Calculated properties

Crystal & Symmetry & Case & Theory & Result & experiment \\
\hline
Zr3N2 & R-3c & point defect V_{N}[0], under nitrogen-rich conditions & r²SCAN & ΔE_f 3.89 eV & - \\
NiMnV4O12 & C2 & - & r²SCAN+U & elastic shear modulus 32 GPa; Young's modulus 82 GPa & - \\
Ni3RhGe4 & P21/m & (012) surface, no spin & RPBE & electron work function 4.43 eV & - \\
ordered MgTe0.25Se0.75 & R3m & - & r²SCAN & net spin moment 0.00 Bohr magnetons per atom & - \\
SrZn7O8 & P3m1 & - & HSE06 & calculated E_gap 2.69 eV & - \\
rock-salt zinc sulfide & - & - & r²SCAN & theoretical density 4.99 g cm⁻³; energy relative to competing phases 311 meV atom⁻¹; cohesive energy of the solid 2.88 eV/atom & ZnS (phase not stated): density = 4.09 g/cm³ (Irtran 2), cohesive energy = 602 kJ/mol (heats of formation) \\
BeCAs2 & I-42d & - & r²SCANh & net spin moment 0.00 Bohr magnetons per atom & - \\
BaPt2SnBi & P2_1/m & - & r²SCAN & enthalpy of formation -0.78 eV/atom & - \\
RaSrAuSi3 & Fmmm & - & r²SCAN & bulk modulus K 64 GPa & - \\
sinoite (disilicon dinitride oxide) & - & - & r²SCAN & electronic dielectric permittivity ε_el (r2SCAN meta-GGA) 3.19 & - \\
ordered Hf0.75Ti0.25O2 & I-42m & - & G₀W₀@r²SCAN & offset of the lowest direct bandgap above the fundamental bandgap in one-shot GW before excitonic corrections 0.15 eV & - \\
LaMg2Si2 (110) surface & P4/mmm & - & r²SCAN & electron work function 3.70 eV & - \\
Ti5Si4 (201) surface & P4_12_12 & - & r²SCAN & electron work function 4.18 eV & - \\
Lu2TiO5 & Cmcm & interstitial Na & r²SCAN, against HSE06's band edges & donor transition level below the conduction band minimum 0.94 eV; deepest defect level measured from the nearest band edge 0.94 eV & - \\
Ca4CuGa3 & Pmm2 & - & r²SCANh & enthalpy of formation -0.41 eV/atom & - \\
pyrochlore holmium titanate & - & - & r²SCAN, of the electrons alone, at long wavelengths & n 2.326; birefringence 0.000 & - \\
PrMg2Ni8Pd (10-11) surface & R-3m & - & r²SCAN & surface energy γ 1.78 J/m^2 & - \\
BaRh2Si9 & C2/c & - & a learned potential, on slabs that it relaxed and DFT didn't & area-weighted surface energy of the Wulff shape (MLIP-relaxed slabs, no DFT relaxation) 1.40 J/m^2; relative area of the predominant {hkl} family on the equilibrium crystal shape (ECS), from MLIP-optimized slabs without DFT reoptimization 13 %; Wulff shape flatness (MLIP-relaxed slabs, no DFT relaxation) 1.07; elongation of the equilibrium crystal shape from slabs relaxed with a machine-learned potential rather than DFT 1.041; ECS sphericity from MLFF-relaxed slabs without DFT relaxation 0.97 & - \\
Sc2SnSb & Cmcm & - & r²SCAN & theoretical density 5.56 g cm⁻³; energy relative to competing phases 23 meV atom⁻¹; cohesive energy of the solid 4.35 eV/atom; density of states at the Fermi energy 0.38 per eV per atom & - \\
CoNiSi2 & P2_1/m & - & r²SCAN & elastic shear modulus 83 GPa; Young's modulus 217 GPa & - \\
laitakarite (Bi4Se3) & - & - & r²SCAN+rVV10 & enthalpy of formation -0.31 eV/atom & - \\
YMg5Pd6 & Cmmm & - & r²SCAN & bulk modulus K 99 GPa & - \\
Ba2CaTeO6 & Fm-3m & - & HSE06 & calculated minimum direct band gap 5.35 eV; calculated fundamental gap including spin–orbit effects 5.35 eV; theoretical density 6.03 g cm⁻³; energy relative to competing phases -76 meV atom⁻¹ & density = 6.04 g/cm³ (perovskite-type, X-ray density) \\
Li2Sr2Ni15 & R-3m & (11-23) surface & r²SCAN & surface energy γ 1.54 J/m^2 & - \\